First-principles data

PET-OMAD-S (machine-learned potential) predicts that AlGaSe5 (space group No. 82) (at 1 gigapascals) has a mean atomic volume of 22.8 Å³/atom.